At the r2SCAN+rVV10 level, Ca₃GeSe₃S [Pmn2₁, No. 31] shows a binding energy of a hydrogen-like donor of 13.5 meV, an orbital radius of a hydrogen-like donor of 18.4 Å and a static permittivity that screens a point charge of 27.3. At the r2SCAN+rVV10 level, a (1 -1 1)-oriented Ca(HSO₄)₂ surface [P-1, No. 2] (remark: perhaps lowered by a distortion) shows a surface energy of 0.3 J/m². At the r2SCAN level, Hf₄Ti₁₀N₁₅ [P4/n, No. 85] shows a formation energy of -1.9 eV per atom. According to r2SCAN, K3SrY2Sc6Ni6Bi7Se3 [R3m] has a net magnetic moment of 0.0 μB per atom. According to r2SCAN, a (0 0 1)-oriented ScVRu₂ surface [P4/mmm, No. 123] has a surface energy of 2.4 J/m². According to r2SCAN+U, Sc₇V₉O₂₄ [P1, No. 1] (remark: the magnetic order is undecided) has a net magnetic moment of 0.5 μB per atom. According to r2SCAN+rVV10, SnTe₃ [P4/mmm, No. 123] has a density of 6.55 g/cm³, an energy above competing phases of 60 meV/atom, a cohesive energy of 2.83 eV/atom and a states at Fermi level of 0.44 per eV per atom. At the r2SCAN level, Ni2Pt [I4/mmm] shows a density of 14.07 g/cm³, an energy above competing phases of 47 meV/atom, a cohesive energy of 5.05 eV/atom and a states at Fermi level of 1.03 per eV per atom. At the r2SCAN+rVV10 level, CoAlGe₂Te₆ [R3, No. 146] shows a net magnetic moment of 0.0 μB per atom. According to r2SCAN, Dy₅Y₃Pt₂Al₂ [F-43m, No. 216] has a formation energy of -0.7 eV per atom. At the r2SCAN+rVV10 level, a (1 1 0)-oriented IrSiTe surface [C2/c, No. 15] shows a surface energy of 1.2 J/m². According to r2SCAN, a (10-12)-oriented ErPt₃Ga₂ surface [P6₃/mmc, No. 194] has a work function of 3.8 eV.